{"compound": "cubic CdY2O4", "space_group": "Fd-3m", "method": "r²SCAN+U", "formation energy from the elements [eV/atom]": -3.13}
{"compound": "cubic Be12CuTi", "space_group": "Fm-3c", "method": "r²SCAN+rVV10", "formation energy from the elements [eV/atom]": -0.07}
{"compound": "orthorhombic TaMnAsO2", "space_group": "Cmcm", "method": "r2SCAN", "formation energy from the elements [eV/atom]": -1.81}
{"compound": "hexagonal TaBeN2", "space_group": "P6_3mc", "method": "r2SCAN", "formation energy from the elements [eV/atom]": -1.11}